DFT results

HSE06 on r2SCAN geometries gives a Zn atom (bonded to 5 O; to 4 O without the defect; 3.09 Å from the defect) at interstitial H (charge -1; as a hydroxyl; nearest metals Ga at 2.5 Å, Ga at 2.5 Å, Ga at 2.8 Å, Ga at 2.9 Å and In at 3.0 Å) in amorphous-phase InGaZnO4 (remark: such values missed their lab check; a learned potential made the glass; metals trap two of the electrons, and in HSE06 such forms are almost never as stable as charge +1; includes a lasting rearrangement of the glass) a C_Q (e²qQ/h) of ⁶⁷Zn of 16.9 MHz.